DFT results

## gaseous MnCp(CO)(SMe2), name: carbonyl(cyclopentadienyl)(dimethyl sulfide)manganese
r2SCAN-D4//ωB97X-D3(BJ) results
remark: not checked against measurements; a ground state's spin is unsure
AEA to a weakly bound anionic complex of fragments: 0.25 eV
anion VDE (anion is a weakly bound complex of fragments): 1.38 eV

## Ge at the Σ7 (321)[-111] symmetric tilt grain boundary in bcc Mo, substituting for Mo 2.0 Å from the boundary plane, one solute atom per 0.93 nm²
r²SCAN results
remark: this method missed its lab check
impurity segregation energy with respect to the substitutional position in bulk Mo (negative = attractive): -0.33 eV

## hydroxylated monoclinic HfO2(001), with 7.6 bridging OH per nm², then modified (OH replaced by Cl: 0.9 per nm²), recoil ejection of Cl from the surface, topmost Cl, bonded to 2 Hf atoms of the slab, initial velocity along the outward normal, 1.06 nm² supercell, T = 0 K
RPBE on r2SCAN geometries results
remark: not checked against measurements
rigid dissociation energy for loss of neutral Cl (no atoms relaxed): 4.77 eV

## α-cristobalite SiO2(101) surface with 4.9 single silanol groups per nm², band of the antisymmetric C-H stretch of CH3 bonded to C (2 modes per cell) at the reacting site after the step O-H* + Hf(MeCp)2Me(OMe) → O-Hf(MeCp)Me(OMe)* + MeCpH, computational cell 1.6 nm² in area
r2SCAN+rVV10 results
remark: not checked against measurements; the product may have lower forms
infrared band strength per cell for out-of-plane polarisation: 5.9 km/mol

## alpha-Al2O3, Pt_i, charge -1, spin 1/2, about C1 symmetry, nucleus: Al with 5 O at 1.79 to 2.07 Å, 2.31 Å from the atom with the most spin
HSE06 results
remark: this charge is never the stable one; the isotropic part lacks core polarization
principal ²⁷Al hyperfine coupling of smallest magnitude: 107 MHz
aluminum-27 A-tensor principal value ranked second by magnitude: 107 MHz
largest-magnitude principal value of the ²⁷Al hyperfine tensor: 125 MHz

## bare rutile GeO2(110), etch step CF4(g) → CF3 (on 1 O) + F (on 1 Ge) (CF4 breaking its C-F bond), 1.07 nm² cell
r2SCAN+rVV10 results
remark: sensitive to the slab's thickness
change Δp in the outward component of the cell's electric dipole moment from the starting surface to the final state with products adsorbed: -0.10 e Å

## ordered Hf0.5Zr0.5O2 [Pc, #7], (Y_Hf + Sc_Hf) complex, polar orthorhombic phase, Hf and Zr in alternate (001) planes, charge -1, spin 1/2, about C1 symmetry, nucleus: O with 2 Zr at 2.05 to 2.17 Å and 1 Hf at 2.16 Å, 2.82 Å from the atom with the most spin
DD-PBE0 on HSE06 geometries results
remark: this charge is never the stable one
isotropic ¹⁷O HFCC: -3.41 MHz
A_dip(¹⁷O) (A∥ = A_iso + 2A_dip): -2.61 MHz
electric quadrupole interaction constant eQV_zz/h of O-17: 1.92 MHz
N↑ − N↓ in the atom's Voronoi cell: 0.014 electrons

## CHf [Fm-3m, #225], Cd diffusing by the vacancy mechanism, on the C sublattice, in a pair with one C vacancy
optB86b-vdW on r2SCAN geometries results
remark: not checked against measurements
vacancy–solute binding energy, positive for attraction: 0.15 eV

## clean GaN(11-20), reaction Mg(C5H5)2(g) → MgC5H5* + C5H5* (dissociative adsorption; MgC5H5 goes to the Ga atom and C5H5 to the N atom) at two top atoms that face each other across a trough (bare Ga and bare N), 1.14 nm² cell
HSE06-D3(BJ)//r2SCAN+rVV10 results
remark: r2SCAN+rVV10 missed its lab check on barriers; a higher saddle may lie on the way; a lower path may exist; crowded by its periodic images; one fragment hasn't reached its own site; the saddle covers only a later part of the step
ΔE‡ (from the adsorbed state): 2.93 eV
relative energy of the transition state (zero = separated reactants): 0.82 eV
overall activation energy, largest rise from any state to a later one: 2.93 eV

## oxidation of the Ge-H bond of GeH2(GeH3)-H (Ge cluster model) by H2O2(aq) with HF(aq), 3 additional explicit water molecules, 1 M preassociated etchant, single-step oxidation
ωB97M-V/C-PCM//B3LYP-D4 results
remark: this method missed its lab check; probably too high, as this functional overestimates saddles with a long O-O bond
activation Gibbs energy ΔG‡ with respect to separated reactants, Ge–O and H–O bonds forming, Ge–H and O–O bonds breaking, H transfer, 25 °C: 167.0 kJ mol⁻¹

## W(110) slab with a p(2×1) array of O adatoms in threefold-coordinated hollows (½ monolayer), Al atom (in C2H6Al; bonded to 2 C, and to 2 O of the surface) of the adsorbed product of the step AlMe3 → AlMe2* + Me*, adsorbed at a surface density of 0.88 × 10¹⁴ per cm²
RPBE ΔSCF on r2SCAN+rVV10 geometries results
remark: its lab check passed, but had no case like this; its calibration, in a metal, may not carry over; the product may have lower forms
Al 2p3/2 BE (vs. EF, one-point calibration to experiment): 73.40 eV

## Si2H6* dissociation into SiH3SiH2* and H* on Si-terminated NiSi2(111) with 9.5 preadsorbed Cl atoms per nm², slab area 1.15 × 10⁻¹⁴ cm² per cell
harmonic transition-state theory on optB88-vdW//rev-vdW-DF2 results
remark: the same calculation in rev-vdW-DF2 missed its lab check on clean surfaces' barriers; the surface itself rearranges; the layer rearranges into a higher form than its reference, and a lower one may exist
log10 of the forward rate constant in s⁻¹ at 200 °C: -5.6
log10 of the forward rate constant in s⁻¹ at 300 °C: -2.6
log10 of the forward rate constant in s⁻¹ at 400 °C: -0.5
base-10 logarithm of the per-site reverse rate constant in s⁻¹ at 300 °C and unit coverages: 5.3
log10(sr) at 300 °C, with sr the reactive sticking coefficient without blocking by the layer: -14.4

## hydrogenated amorphous silicon carbide (SiC:H) with 42% H (modelled as Si40C44H60), reaction Si-CH3 + H2S → Si-SH + CH4 of one molecule with one Si-CH3 bond, at one 1.89 Å bond picked for a low product, with the attacked Si bonded to 4 C, and the leaving C to 3 H and 1 Si at angles of 104°, 109° and 122° to the bond
rev-vdW-DF2 on r2SCAN+rVV10 geometries results
remark: not checked against measurements; the glass is a bond-switching model
E(pre-reaction complex) − E(empty glass) − E(free molecule): 0.01 eV

## pristine MgO(100), ordered monolayer of the phosphonic acid C8H19O3P (R-PO(OH)2 → RPO3H* + H*, R = octyl, H* on a surface anion), 3.25 molecules/nm², 2 per cell
BEEF-vdW on rev-vdW-DF2 geometries results
remark: not checked against measurements
per-molecule reaction energy ΔEr (from the uncoated surface and gaseous reactant, ΔEr < 0 favorable): -2.43 eV

## O vacancy with added 2 H near the interface of La-doped HfO2/SiO2 on Si(001), depth 0.2 Å in the amorphous HfO2, from interface 2 (the first interface between SiO2 and HfO2)
HSE06 results
remark: one site in one model
net magnetic moment (spin only) in charge state +1: 1 Bohr magnetons
largest Hirshfeld-projected spin on any one atom, an Hf atom, charge state +1: 0.33 Bohr magnetons

## In-Ga-Zn oxide (amorphous, 2:1:1 metal atomic ratio), O atom (bonded to 3 In; to 4 In without the defect; 2.80 Å from the defect) at an O vacancy (charge +2; the missing O was bonded to 2 In and 1 Ga; nearest metals In at 2.0 Å, In at 2.3 Å, Ga at 2.5 Å, In at 3.1 Å and In at 3.4 Å)
HSE06 on r2SCAN geometries results
remark: such values missed their lab check; a learned potential made the glass; includes a lasting rearrangement of the glass
C_Q (e²qQ/h) of ¹⁷O: 4.25 MHz

## elementary step Al(C2H5)3I(ads) + ZrI3(ads) → Al(C2H5)2I(ads) + Zr(C2H5)I3(ads) on Al-terminated D0_23 ZrAl3(110)
harmonic transition-state theory on r2SCAN+rVV10//rev-vdW-DF2 results
remark: the same calculation in rev-vdW-DF2 missed its lab check on barriers; a reactant or product has no intact minimum
log10 of the forward rate constant in s⁻¹ at 200 °C, per site at unit coverages: 5.6
log10 of the forward rate constant in s⁻¹ at 300 °C, per site at unit coverages: 6.6
log10 of the forward rate constant in s⁻¹ at 400 °C, per site at unit coverages: 7.3

## Al2La [Fd-3m, #227], (V_La + O_i) complex
r²SCAN results
defect relaxation volume (192-site supercell): -0.4 Å3
shortest defect–Al distance: 1.83 angstrom
offset of the O atom from the centre of the vacant lattice site: 2.12 angstrom
Bader charge on the O point-defect atom: -1.70 e

## the second intermediate in the aqueous cleavage of the Si-O bond of SiF3-OSiH3 (a cluster model of SiO2) by F⁻, 4 further explicit waters, etchant at 1 mol/L, associative path; at this point: adduct
ωB97M-V/SMD//B3LYP-D4 results
Si-O WBO (bond to leaving group): 0.55
q_IAO(central Si): 1.97 e
q_IAO(leaving O): -1.01 e

## amorphous Si2N2O terminated with 1.7 NH2, 3.4 OH and 3.4 NH groups per nm², etch step (*NH)(*O)SiF2 + HF(g) + NH3(g) → (*NH)SiF3 + *OH + NH3(g) (HF breaking the Si-O back bond, with NH3 as the proton's relay; once the site has reacted with 1 HF), reacting Si with initial Si–F 1.58, 1.60 Å, Si–O 1.62 Å and Si–N 1.68 Å, 1.62 Å bond cleaved, 1.18 nm² supercell
HSE06-D3(BJ)//r2SCAN+rVV10 results
remark: r2SCAN+rVV10 missed its lab check on barriers; a higher saddle may lie on the way; a proton is already shared or passed in the adsorbed state; its edge-sharing tetrahedra may be unusually reactive; one patch of a glass that a learned potential made; one site of one small amorphous model; the surface is metastable, as it has a lower form
barrier height ΔE‡ above the adsorbed pre-reaction complex: 1.75 eV

## β-Si3N4(0001) with 6.0 NH2 and 6.0 NH per nm², etch step (*N)2(*NH)Si(CH3) + HCl(g) → (*N)2(*NH)SiCl + CH4(g) (HCl replacing CH3), 1.50 nm² cell
transition-state theory on HSE06-D3(BJ)//r2SCAN+rVV10 results
remark: r2SCAN+rVV10 missed its lab check on barriers; a higher saddle may lie on the way; the saddle may be that of another motion
log₁₀[r(1 Torr, 250 °C)/s⁻¹] for reaction from the gas phase (r per free site): -7.0
log₁₀[r(1 Torr, 600 °C)/s⁻¹] for reaction from the gas phase (r per free site): -2.6

## Ga_Hf point defect close to the interface of amorphous HfO2 on amorphous InGa3Zn2O8, within a-HfO2, 0.5 Å beyond interface 1, first shell of 6 O
HSE06 results
remark: one site in one model; not converged with the cell's size; this method missed its lab check
thermodynamic charge-state transition energy (0/-1) measured from the valence band top of amorphous InGa3Zn2O8: 1.22 eV
conduction band minimum of amorphous InGa3Zn2O8 minus the (0/-1) charge transition level: 1.64 eV
thermodynamic charge-state transition energy (0/-1) measured from the valence band top of amorphous HfO2: 0.66 eV
conduction band minimum of amorphous HfO2 minus the (0/-1) charge transition level: 4.89 eV

## monoclinic Ga2O3, (V_O + N_O) complex, at O sites with 4 Ga neighbors (average 2.01 Å) and 3 Ga neighbors (average 1.87 Å), spin moment 1 μB in the 0 charge state and 0 μB in the -1 charge state, with the 0 charge state in a metastable structure
HSE06 results
remark: one charge is never the lowest (negative U); such barriers missed their lab check, and real ones can be far lower
classical thermal barrier for electron capture from the 1D configuration-coordinate model, starting charge state 0: 0.05 eV
Marcus barrier for electron capture in charge state 0: 0.08 eV

## reaction Al(CH3)3* → Al(CH3)2* + CH3* on Al-terminated θ-CuAl2(001) precovered with 3.8 (Cp) per nm², slab area 1.83 × 10⁻¹⁴ cm² per cell
harmonic transition-state theory on rev-vdW-DF2 results
remark: this method missed its lab check on clean surfaces' barriers; the barrier may be far too high, as the path may not begin at the reactant's lowest pose; the surface itself rearranges; the layer rearranges into a higher form than its reference, and a lower one may exist; the search may have missed a lower arrangement of the layer
log10(sr) at 300 °C, with sr the reactive sticking coefficient without blocking by the layer: -13.2

## the aqueous cleavage of the Si-N bond of Si(OH)3-NH2 (a cluster model of silicon nitride) by HF2⁻, 4 further explicit waters, etchant at 1 mol/L, associative path
LC-ωPBE-D3(BJ)/SMD//B3LYP-D4 results
remark: this method missed its lab check; ωB97M-V's Si-N barriers are far below those from measured etch rates
Gibbs free energy barrier at 25 °C (largest rise from the reactants or any preceding minimum): 26.3 kJ mol⁻¹
lg(k/s⁻¹) per bond from Eyring theory at 25 °C and c(etchant) = 1 mol/L: 8.2

## dissociation of adsorbed SiI2CH2CHCH2 into adsorbed CH2CHCH2 and SiI2 on Ni/Si-terminated NiSi(010) (lattice parameters b < a < c)
RPBE//rev-vdW-DF2 results
remark: not checked against measurements
reaction energy relative to isolated adsorbed species, without coadsorbate interactions: 0.01 eV

## o-Hf0.5Zr0.5O2 layer with a TiN(111) electrode on each side, Ti atom (bonded to 1 H at 1.82 Å and 3 N at 2.05 to 2.11 Å; bonded to the added H; in the electrode's outer plane that the polarization points towards) at interstitial H (1.8 Å into the orthorhombic Hf0.5Zr0.5O2 from the electrode's outer plane that the polarization points towards) in a stack
r2SCAN ΔSCF results
remark: atoms' shifts narrowly missed their lab check; one small model of the interface; the stack's own moments are left out
Ti 2p core-level shift (CLS) referenced to the same atom in the defect-free cell: 0.18 eV

## In-Ga-Zn oxide (amorphous, 1:2:1 metal atomic ratio), O atom (bonded to 3 Ga; 3.23 Å from the defect) at an O vacancy (charge 0; the missing O was bonded to 2 Ga and 1 Zn; nearest metals Zn at 1.6 Å, Ga at 1.7 Å, Ga at 2.3 Å, Ga at 2.8 Å and Zn at 3.7 Å)
HSE06 on r2SCAN geometries results
remark: such values missed their lab check; a learned potential made the glass
C_Q (e²qQ/h) of ¹⁷O: 3.86 MHz

## CO adsorbed on Rh(100), slab area 1.16 × 10⁻¹⁴ cm² per cell
r2SCAN+rVV10//rev-vdW-DF2 results
remark: a forced packing, past saturation
average chemisorption or physisorption energy per adsorbate at 15.5 per nm², negative if bound: -1.64 eV

## product complex of the gas-phase protolysis Ir(acac)3 + HI → Ir(acac)2I + Hacac, singlet; Hacac: acetylacetone (enol), acac: acetylacetonate
ωB97X-D3(BJ) results
H–O distance (bond formed in the reaction): 0.99 angstrom
MBO of the H–O bond that forms in the reaction: 0.90

## Zr on Si's site near the interface of Hf0.5Zr0.5O2/SiO2 on Si(001), 0.6 Å into the amorphous Hf0.5Zr0.5O2 from interface 3, the second interface of SiO2 with Hf0.5Zr0.5O2, at a site bonded to 4 O
HSE06 results
remark: one site in one model
net magnetic moment (spin only) in charge state 0: 0.00 Bohr magnetons
shortest bond length of the Zr atom, to O, charge state 0: 1.883 angstrom
IAO charge of the Zr atom, charge state 0: 1.63 e

## initially bare Ir(111), after adsorbing 1.3 O per nm², reaction 1/2 O2(g) → O(surface), 0.76 nm² cell
rev-vdW-DF2//r2SCAN+rVV10 results
remark: r2SCAN+rVV10 missed its lab check
average ΔE of reaction over the coverage range from zero to the present coverage: -1.93 eV